DD-PBE0 run on Al substituting for Hf at the (011) twin boundary in monoclinic HfO2, charge -1, one solute atom per 1.13 nm² (remark: not checked against measurements; no finite-size charge correction; the two grains differ in potential) finished: energy change on moving the solute from a substitutional site in bulk HfO₂ to the most stable segregation site = -1.48 eV
HSE06 on r2SCAN geometries run on gallium zinc oxide (amorphous, 2 Ga per 1 Zn), O atom (bonded to 2 Ga and 1 Zn; 2.71 Å from the defect) at an O vacancy (charge 0; the missing O was bonded to 3 Ga; nearest metals Ga at 1.3 Å, Ga at 1.8 Å, Ga at 2.9 Å, Zn at 3.4 Å and Ga at 3.5 Å) (remark: such values missed their lab check; a learned potential made the glass; includes a lasting rearrangement of the glass; the sign means little, as η is near 1) finished: ¹⁷O QCC (C_Q) = 4.20 MHz
r2SCAN+rVV10 run on short-circuited Ru(0001)/Pca2_1-ZrO₂(111)/Ru(0001) heterostructure, 6 cation planes thick, hcp Ru strained to fit the film, abrupt single-domain model, polarization counted from cubic fluorite, with 1 O removed for each outermost cation at its top interface, polarized away from the top interface, at the interface that the polarization points toward (remark: not checked against measurements) finished: surface density of contacts between the film's O and the electrode's Ru = 6.6 per nm², minimum d(O–Ru) across the interface (film O, electrode Ru) = 2.03 Å, mean contact distance d(O_film–Ru_electrode) = 2.08 Å, surface density of contacts between the film's Zr and the electrode's Ru = 30.6 per nm², minimum d(Zr–Ru) across the interface (film Zr, electrode Ru) = 2.95 Å, mean contact distance d(Zr_film–Ru_electrode) = 3.34 Å
G0W0@ωB97X-D3(BJ)//ωB97X-D3(BJ) run on gaseous CCl3I, name: trichloroiodomethane finished: E_B of occupied level 7 (numbered from the HOMO, degenerate levels grouped) = 19.8 eV
r2SCAN on HSE06 geometries run on alpha-quartz silica in P3₂21, (F_O–Hf_Si) defect complex, charge 0, spin 1/2, about C1 symmetry, nucleus: F with 1 Hf at 1.99 Å and 1 Si at 2.18 Å, part of the defect, 2.18 Å from the atom with the most spin (remark: this charge is never the stable one) finished: N↑ − N↓ in the atom's Voronoi cell = 0.130 electrons
r2SCAN-D4/SMD//B3LYP-D4 run on the aqueous cleavage of the Si-N bond of SiF3-NHBH2 (a cluster model of SiBN) by OH⁻, 3 further explicit waters, etchant at 1 mol/L, associative path (remark: this method missed its lab check; ωB97M-V's Si-N barriers are far below those from measured etch rates) finished: Gibbs free energy barrier at 25 °C (largest rise from the reactants or any preceding minimum) = 83.5 kJ mol⁻¹, log10 of the Eyring rate constant per bond (s⁻¹) at 25 °C and 1 M etchant = -1.8
RPBE//rev-vdW-DF2 run on CCHCHCHCHC_ads on platinum (111) (remark: the same calculation in rev-vdW-DF2 missed its lab check) finished: formation energy relative to CH₄(g) and H₂(g) = 7.84 eV
PBEsol on HSE06 geometries run on monoclinic gallium oxide, (Fe_Ga–S_O) defect complex, charge 0, spin 5/2, on the O site with 3 Ga at a mean 1.91 Å and the Ga site with 6 O at a mean 2.00 Å, about C1 symmetry, nucleus: Ga with 4 O at 1.83 to 1.86 Å, 3.35 Å from the atom with the most spin (remark: the isotropic part lacks core polarization) finished: gallium-69 contact hyperfine constant = 10.9 MHz, anisotropic part (A∥ − a_iso)/2 of the ⁶⁹Ga hyperfine interaction = 0.83 MHz